DFT results

DFT (PBEsol) run on La2YFe9 in R-3m, rhombohedral, neutral Fe vacancy (site 2 of 3), supercell size: 36 atoms finished: N(E) within ~0.4 eV of E_F = 1.093 states/eV per atom, spin polarization ratio near the Fermi energy = -33.60 %, net spin magnetic moment per cell = 50.76 Bohr magnetons, highest spin moment of any atom = 2.316 Bohr magnetons
DFT (PBEsol) run on FeSn2 (iron distannide) in I4/mcm, tetragonal, Rh dopant on a Fe site, 1-in-8 replacement (remark: not the ground state) finished: N(E) within ~0.4 eV of E_F = 0.632 states/eV per atom, spin polarization ratio near the Fermi energy = -32.18 %, net spin magnetic moment per cell = 9.142 Bohr magnetons, highest spin moment of any atom = 1.747 Bohr magnetons
HSE06 hybrid DFT run on MgTi4N5 in Immm, orthorhombic finished: N(E) within ~0.2 eV of E_F = 0.248 states/eV per atom
HSE06 hybrid DFT run on Zr6MnS2 in P31m, trigonal, neutral interstitial Ar, supercell size: 27 atoms finished: N(E) within ~0.4 eV of E_F = 0.524 states/eV per atom, spin polarization ratio near the Fermi energy = -4.64 %, highest spin moment of any atom = 3.079 Bohr magnetons